PBE predicts that the (10-10) surface of Pd2Si (space group P-62m) (17.0 Å film) has a density of states N(E) averaged over approximately EF ± 0.2 eV of 0.233 states/eV per atom.

PW91 predicts that the (0001) surface of Li2AgP (space group P63/mmc) (11.5 Å film) has a density of states N(E) averaged over approximately EF ± 0.2 eV of 0.069 states/eV per atom.

PBEsol+D3(BJ) predicts that a sheet of LaI2 (space group #139) (number of layers: 1) has a density of states N(E) averaged over approximately EF ± 0.2 eV of 0.382 states/eV per atom.

rVV10 gives the (010) surface of CrWB2 (space group Amm2) (9.1 Å film) (remark: doubtful) a density of states N(E) averaged over approximately EF ± 0.2 eV of 0.627 states/eV per atom.

revPBE gives WMoSi4 (space group #12) a density of states N(E) averaged over approximately EF ± 0.2 eV of 0.085 states/eV per atom.

r2SCAN predicts that Ti2NbN3 (space group #139) has a density of states N(E) averaged over approximately EF ± 0.2 eV of 0.410 states/eV per atom.

revPBE predicts that Cu4Zn (space group I4/m) has a density of states N(E) averaged over approximately EF ± 0.2 eV of 0.283 states/eV per atom.

LDA predicts that a Sc3Al(0001) slab (space group #194) (t_film = 9.9 Å) has a density of states N(E) averaged over approximately EF ± 0.2 eV of 1.714 states/eV per atom.

PBEsol gives a (100) film of TiSi (t ≈ 11 Å, outermost Ti atoms replaced with Hf) (remark: doubtful) a density of states N(E) averaged over approximately EF ± 0.2 eV of 0.569 states/eV per atom.

r²SCAN+D3(BJ) gives a HfTaNbC3(010) slab (space group #44) (t_film = 9.0 Å) a density of states N(E) averaged over approximately EF ± 0.2 eV of 0.216 states/eV per atom.

LDA gives the (100) surface of NiAgCu2 (space group I-4m2) (3.7 Å film) a density of states N(E) averaged over approximately EF ± 0.2 eV of 0.637 states/eV per atom.

PBE predicts that the (100) surface of AuBiTe4 (space group P2/m) (17.6 Å film) has a density of states N(E) averaged over approximately EF ± 0.2 eV of 0.379 states/eV per atom.

r2SCAN predicts that a ZrHfSi2(010) slab (space group #11) (t_film = 5.6 Å) has a density of states N(E) averaged over approximately EF ± 0.2 eV of 0.348 states/eV per atom.

LDA gives a (001) film of NbB (t ≈ 8 Å, outermost Nb atoms replaced with Ta) a density of states N(E) averaged over approximately EF ± 0.2 eV of 0.252 states/eV per atom.

LDA predicts that a (0001) film of Au2Ag (≈14-Å-thick layer, film plane {111} in the underlying cubic frame, outermost Au exchanged for Ni) has a density of states N(E) averaged over approximately EF ± 0.2 eV of 1.314 states/eV per atom, a spin polarization ratio near the Fermi energy of -74.04 % and a largest single-site spin moment (m_max) of 0.548 μ_B.

PBE predicts that a K2NiF4-type Ba2RuO4(001) slab (space group #139) (t_film = 13.6 Å) has a density of states N(E) averaged over approximately EF ± 0.2 eV of 0.491 states/eV per atom, a spin polarization ratio near the Fermi energy of -24.03 % and a largest single-site spin moment (m_max) of 0.914 μ_B.

PBE predicts that a hcp Ru(10-10) slab (space group #194) (t_film = 11.6 Å) has a density of states N(E) averaged over approximately EF ± 0.2 eV of 1.127 states/eV per atom.

PBEsol predicts that a TiNbB2(010) slab (space group #38) (t_film = 6.5 Å) has a density of states N(E) averaged over approximately EF ± 0.2 eV of 0.769 states/eV per atom.

PW91 predicts that a CoNiB2(100) slab (space group #12) (t_film = 3.6 Å) has a density of states N(E) averaged over approximately EF ± 0.2 eV of 0.603 states/eV per atom.

optB88-vdW gives TaNbC2 (space group P4/mmm) a density of states N(E) averaged over approximately EF ± 0.2 eV of 0.336 states/eV per atom and a Fermi-surface average of vF of 8.639 10⁵ m/s.

PBEsol predicts that the (11-20) surface of W2MoN3 (space group P-6m2) (4.3 Å film) has a density of states N(E) averaged over approximately EF ± 0.2 eV of 0.636 states/eV per atom.

PBEsol gives a (001) film of CuAl5 (about 13 Å thick ({111} on the underlying cubic axes), with Pt for the outermost Al) (remark: doubtful) a density of states N(E) averaged over approximately EF ± 0.2 eV of 0.290 states/eV per atom.

PBEsol gives a Cd(110) slab (space group #139) (t_film = 13.6 Å) a density of states N(E) averaged over approximately EF ± 0.2 eV of 0.300 states/eV per atom.

r2SCAN predicts that a LaCu2Sn2(100) slab (space group #129) (t_film = 9.0 Å) has a density of states N(E) averaged over approximately EF ± 0.2 eV of 0.506 states/eV per atom.

WC gives hcp Ti a density of states N(E) averaged over approximately EF ± 0.2 eV of 1.058 states/eV per atom and a Fermi-surface average of vF of 2.771 10⁵ m/s.

r2SCAN predicts that TiIrSi2 (space group Pmc21) has a density of states N(E) averaged over approximately EF ± 0.2 eV of 0.570 states/eV per atom.

r2SCAN gives a NaTh3(111) slab (space group #221) (t_film = 8.6 Å) a density of states N(E) averaged over approximately EF ± 0.2 eV of 1.764 states/eV per atom.

vdW-DF-cx gives an AuCuIn4(100) slab (space group #97) (t_film = 13.6 Å) (remark: doubtful) a density of states N(E) averaged over approximately EF ± 0.2 eV of 0.461 states/eV per atom.

WC gives Ag3Al (space group #139) a density of states N(E) averaged over approximately EF ± 0.2 eV of 0.295 states/eV per atom and a Fermi-surface average of vF of 10.92 10⁵ m/s.

rVV10 predicts that the (010) surface of ZrTiSi2 (space group P21/m) (3.7 Å film) has a density of states N(E) averaged over approximately EF ± 0.2 eV of 0.766 states/eV per atom.

PBE gives a (101) film of NiFe (t ≈ 8 Å, outermost Fe atoms replaced with Ru) a density of states N(E) averaged over approximately EF ± 0.2 eV of 1.152 states/eV per atom, a spin polarization ratio near the Fermi energy of -12.29 % and a largest single-site spin moment (m_max) of 2.714 μ_B.

r2SCAN predicts that a Pd2SiGe(010) slab (space group #26) (t_film = 18.5 Å) has a density of states N(E) averaged over approximately EF ± 0.2 eV of 0.360 states/eV per atom.